Simulation summary

arsenic at the Σ5 (310)[001] symmetric tilt grain boundary in fcc copper, one segregated atom for every 0.81 nm² of boundary / r2SCAN (remark: this method missed its lab check) / E_seg,min (from a bulk Cu substitutional site, negative if bound): -0.65 eV